{"compound": "NbGaF6", "space_group": "P312", "system": "W substituting for Nb, 1 in 6", "method": "PBEsol", "cell parameter a [Å]": 5.609, "unit-cell parameter c [Å]": 5.453, "average distance from the dopant site to its 6 nearest neighbors [Å]": 1.900, "relative change in mean atomic volume [%]": -0.255}